{"compound": "Zr2Cu3Zn9", "space_group": "Cmcm", "method": "r²SCAN", "ωp [eV]": 2.94, "rms Fermi velocity ⟨v_F²⟩^(1/2) [×10⁵ m/s]": 3.31, "product of resistivity and mean free path [×10⁻¹⁶ Ω m²]": 20.2, "ħω_p,min [eV]": 2.73, "largest principal value of ωp [eV]": 3.20, "figure of merit ρλ along the optimal transport axis [×10⁻¹⁶ Ω m²]": 17.9}
{"compound": "Cm2GeCl2", "space_group": "P-3m1", "method": "r2SCAN+rVV10", "⟨q_Bader⟩(Cm) [e]": 1.64, "Bader partial charge averaged over Ge sites [e]": -1.77, "Bader partial charge averaged over Cl sites [e]": -0.76}
{"compound": "Ca5MoN5", "space_group": "Pbcm", "method": "r²SCAN", "logarithmic derivative of the magnetic moment with respect to volume": 0.03, "bulk modulus of elasticity [GPa]": 91.1}
{"compound": "NbAtCl3", "space_group": "Immm", "method": "r2SCAN+rVV10", "V/N [A^3/atom]": 29}
{"compound": "BaAgAuSb2", "space_group": "P4/nmm", "method": "r2SCAN+rVV10", "V/N [A^3/atom]": 27}
{"compound": "SnSi2O6", "space_group": "C2/c", "method": "HSE", "calculated energy gap [eV]": 5.3}
{"compound": "6H-perovskite Ba3CaSb2O9", "method": "HSE", "calculated energy gap [eV]": 5.2}
{"compound": "La2Ir4AlGe3", "space_group": "P-4m2", "method": "r²SCAN", "lanthanum 5d occupation number per atom": 2.1, "centroid of the occupied La 5d PDOS (EF = 0) [eV]": -2.93, "lanthanum 4f occupation number per atom": 0.2, "centroid of the occupied La 4f PDOS (EF = 0) [eV]": -2.06, "iridium 5d occupation number per atom": 8.1, "centroid of the occupied Ir 5d PDOS (EF = 0) [eV]": -2.97}
{"compound": "Pd5Zn", "space_group": "C2/m", "method": "r²SCAN", "ε2 at 3 eV excluding the intraband (Drude) term": 9.8, "ε2 at 5 eV excluding the intraband (Drude) term": 5.4}
{"compound": "Ba4Ru2WO12", "space_group": "R3m", "method": "r²SCAN", "calculated Eg^dir [eV]": 0.77, "bandgap calculated with spin–orbit coupling (SOC) [eV]": 0.76}
{"compound": "Zr2Pd3Au3", "space_group": "R32", "method": "r²SCAN", "ωp [eV]": 4.01, "rms Fermi velocity ⟨v_F²⟩^(1/2) [×10⁵ m/s]": 5.46, "product of resistivity and mean free path [×10⁻¹⁶ Ω m²]": 18.1, "ħω_p,min [eV]": 4.00, "largest principal value of ωp [eV]": 4.04, "figure of merit ρλ along the optimal transport axis [×10⁻¹⁶ Ω m²]": 17.9}
{"compound": "Ti4Ni3Zn", "space_group": "R-3m", "method": "r²SCAN", "maximum ρλ over the transport axes [×10⁻¹⁶ Ω m²]": 20.5}
{"compound": "C18H6Br2N2O2", "space_group": "P2_1/c", "method": "r2SCAN+rVV10", "formation energy from the elements [eV per atom]": 0.0}
{"compound": "Hf2AgC", "space_group": "Cmcm", "method": "r²SCAN", "real part of the dielectric function at 633 nm": -2.0, "dielectric loss factor ε″ at 633 nm wavelength": 20}
{"compound": "Ba4Mg3Au", "space_group": "P4/mmm", "method": "r²SCAN", "maximum ρλ over the transport axes [×10⁻¹⁶ Ω m²]": 19.9}
{"compound": "Sc3SiC3", "space_group": "Cmcm", "method": "r²SCAN", "real part of the dielectric function at 633 nm": 7.1, "dielectric loss factor ε″ at 633 nm wavelength": 9.7}